Simulation summary

Calculations on the recoil ejection of Cl from the surface of Si(110), with one H on each top Si atom, then modified (added HCl: 2.4 per nm²) (kick along the outward normal to the Cl atom, which has 1 Cl-Si bond to the surface and lies 1.01 Å below the highest atom, 1.25 nm² cell at 0 K) with r²SCAN (remark: Bader's method divides the host's own bonds unreliably) yield a mean Bader charge on the bonded Si neighbors before the kick of 1.80 e.